DFT results

According to r2SCAN, Sr2RuZnN in P4/mmm has an absorptive part of the interband relative permittivity at 0.5 eV of 8.2, an absorptive part of the interband relative permittivity at 0.75 eV of 9.6, an absorptive part of the interband relative permittivity at 1 eV of 25, an absorptive part of the interband relative permittivity at 1.25 eV of 33, an absorptive part of the interband relative permittivity at 1.5 eV of 19 and an absorptive part of the interband relative permittivity at 2 eV of 10.